[OFR2] AgIr7 (P4/mmm): volume = 14.5 Å³ per atom
[rigid-ion Morse (force field)] SrCaTi2O6 (Imm2): volume = 11.7 Å³ per atom
[r²SCAN] Mg2TiO4 (magnesium orthotitanate) (P-3m1): volume = 11.3 Å³ per atom
[r²SCAN] NiSn2 (Fm-3m): volume = 20.1 Å³ per atom
[GGA-PBEsol] Zr4BN3 (Pm-3m): volume = 12.3 Å³ per atom
[PET-OMat-S (machine-learned potential)] GeSi2 (Imma), +0.5% [010] uniaxial strain: volume = 21.5 Å³ per atom
[GGA-PBEsol] In2S2Te (I4_1md): volume = 31.1 Å³ per atom
[GGA-PBEsol] In2GaAs2Sb (P3m1), +1.6% [0001] uniaxial strain: volume = 28.6 Å³ per atom